DFT results

At the r²SCAN+rVV10 level, the ligand transfer O* + NbF5 → O-NbF4* + F*, which hands F to a top Sn atom (originally bonded to 5 O) on bare rutile SnO2(110) (1.29 nm² cell) (remark: sensitive to the slab's thickness; the ligand ends on another atom) shows a fluorine-tin distance in the product between the atoms that were meant to bond of 3.78 angstrom and a d(Nb–O) of the new bond in the product of 2.38 angstrom.